Compound  Symmetry  Case  Theory  Remark  Result
F at an interstitial site in amorphous In-Ga-Zn oxide (In:Ga:Zn = 1:1:2 at. ratio)  -  at a site where it rests at charge -1 as a fluoride ion, with F bonded to Zn at 2.18 Å, Zn at 2.19 Å, In at 2.35 Å, Zn at 2.37 Å, Fermi level at the conduction band minimum, against ½F2  r2SCAN meta-GGA  a learned potential made the glass; not checked against measurements; one site in one model  energy of formation for charge state -1 -3.17 eV
one adsorbed In atom on an W(211) substrate  -  -  transition-state theory on PBEsol  the same calculation in r2SCAN+rVV10 missed its lab check on barriers  k_hop per path along the easiest direction (T = 25 °C) 5.7e+07 s⁻¹; k_hop per path along the easiest direction (T = 100 °C) 4.5e+08 s⁻¹; k_hop per path along the easiest direction (T = 250 °C) 4.8e+09 s⁻¹; k_hop per path along the easiest direction (T = 400 °C) 1.8e+10 s⁻¹
aqueous cleavage of the Si-N bond of Si(NH2)F2-N(SiH3)2 (a cluster model of silicon nitride) by the HO2⁻ anion with its O-O bond intact  -  3 further explicit waters, etchant at 1 mol/L, associative path  B3LYP-D4/C-PCM  this method missed its lab check; probably overstates the barrier, as another protonated group would leave first; ωB97M-V's Si-N barriers are far below those from measured etch rates  G(top) − G(bottom) at 25 °C for the two points that set the ωB97M-V barrier 45.1 kJ/mol
glassy GeS2  -  one CO2 molecule  r²SCAN on r²SCAN+rVV10 geometries  not checked against measurements; a learned potential made the glass; in some cells a structure isn't fully relaxed  solution energy at the most stable site (relative to the free gas, negative if bound, median of 5 cells) -0.12 eV
clean (0001) surface of ruthenium  -  band of the torsion of CH3 bonded to N (6 modes per cell) at the reacting site after the step Ti(NMe2)4 → Ti(NMe2)3* + NMe2*, 1.0 nm² cell  DFT (PBEsol)  not checked against measurements; the product may have lower forms  integrated IR absorption intensity per cell, polarised along the surface normal 5.8 km/mol
α-quartz SiO2  P3221  Zr on Si's site next to Zr on Si's site, charge -1, spin 1/2, about C1 symmetry, nucleus: Zr with 4 O at 1.97 to 1.99 Å, part of the defect and with the most spin  HSE06 hybrid DFT  a lower, rearranged state exists  Voronoi atomic spin population ρ 0.423 electrons; integrated s spin density inside the atomic PAW sphere 0.052 electrons; PAW-sphere p spin population of the atom 0.005 electrons; d-projected spin magnetization within the atom's PAW sphere 0.221 electrons; f component of the site's PAW-sphere spin magnetisation 0.002 electrons
gaseous Sn(NHMe)(NEtMe)  -  name: (ethylmethylamido)(methylamido)tin  binary-encounter-Bethe (BEB) theory on G0W0 levels//ωB97X-D3(BJ)  not checked against measurements  Maxwellian electron-impact ionization rate coefficient at Te = 2 eV 1.1e-15 m³/s; Maxwellian electron-impact ionization rate coefficient at Te = 3 eV 6.8e-15 m³/s; Maxwellian electron-impact ionization rate coefficient at Te = 5 eV 3.7e-14 m³/s; Maxwellian electron-impact ionization rate coefficient at Te = 10 eV 1.7e-13 m³/s
amorphous Ta2O5 surface at a coverage of 4.7 OH per nm²  -  C atom (in C8H19N2Ta; bonded to 2 H, N and C; C-N 1.47 Å, C-C 1.52 Å) of the adsorbed product of the step O-H* + O-Ta(NtBu)(NEt2)2* → (O)2Ta(NtBu)(NEt2)* + HNEt2 (earlier: Ta(NtBu)(NEt2)3 binds at O-H and loses NEt2 as HNEt2), coverage 0.79 per nm²  r²SCAN ΔSCF on r²SCAN+rVV10 geometries  not checked against measurements; one small patch, and a learned potential made the glass; the surface is metastable, as it has a lower form; the product may have lower forms  core-level C 1s binding-energy shift (relative to C bonded to 2 H, N and C in gaseous Ta(NtBu)(NEt2)3, a mean over 6 such atoms) -0.78 eV; initial-state part of the C 1s shift (relative to C bonded to 2 H, N and C in gaseous Ta(NtBu)(NEt2)3, a mean over 6 such atoms) 0.33 eV; final-state (screening) part of the C 1s shift (relative to C bonded to 2 H, N and C in gaseous Ta(NtBu)(NEt2)3, a mean over 6 such atoms) -1.11 eV
wurtzite AlN  P63mc  Hf on Al's site next to Si on Al's site, charge 0, C1 symmetry  HSE06 at r²SCAN's lattice  -  mean Si–N distance (defect Si to 3 N neighbours) 1.823 Å
aqueous-phase oxidation of Ga(OH)2(H2O)-AsH2 (a model cluster for GaAs) with Cl2 at the Ga-As bond  -  3 further explicit waters, etchant at 1 mol/L, multistep oxidation  ωB97M-V/C-PCM//B3LYP-D4  this method missed its lab check; the change with temperature is unreliable; rough, as its top isn't a saddle; the metal has fewer neighbors than in many solids, so may react far more easily than its film; the metal may hold too few waters; ωB97M-V's barriers on metals are below measured ones  log10 of the Eyring rate constant per bond (s⁻¹) at 80 °C and 1 M etchant 11.1
Cl-terminated Si0.5Ge0.5(100)-(2×1) surface with one Cl per dimer atom  -  etch step H(g) → H (on the site's own Ge), with the surface's Ge-Si and Ge-Cl parted, and Si-Cl formed (the first reaction of H• near the Ge-Si back bond of (*Si)GeCl3; once the site has reacted with 2 Cl2), at a site where one Ge atom starts bonded to Cl at 2.17, Cl at 2.17, Cl at 2.17, Si at 2.52 Å, 1.22 nm² cell  HSE06-D3(BJ)//r²SCAN+rVV10 with a ωB97M-V cluster correction  r2SCAN+rVV10 missed its lab check on barriers; another bond may react more easily; includes the strain of a crowded layer; one random arrangement of the alloy; semilocal DFT tends to lower or remove radicals' barriers; the path was followed in a higher electronic state  activation energy from the adsorbed state 0.42 eV; relative energy of the transition state, with the separated reactants as zero 0.46 eV; overall activation barrier (maximum energy increase from any state to a subsequent one) 0.46 eV
Bi interstitial in a-Pd80Si20  -  relaxed from the largest voids, mean over sites  r2SCAN meta-GGA  not checked against measurements; a learned potential made the glass  incorporation energy with respect to bulk Bi 0.24 eV; solution energy at the transition state of the lowest-barrier hop (bulk Bi reference) 1.10 eV